Computed values

## Mn4Zn2CN [P-3m1]
DFT (r2SCAN) results
calculated band-gap energy: 0.00 eV

## ordered PdSn0.75Si0.25 [Pm]
hybrid DFT (HSE06) results
calculated band-gap energy: 0.00 eV

## Sc11Nb3O24 [P1]
DFT (r2SCAN) results
calculated band-gap energy: 3.47 eV

## La3Y13O24 [C2]
hybrid DFT (HSE06) results
calculated band-gap energy: 5.22 eV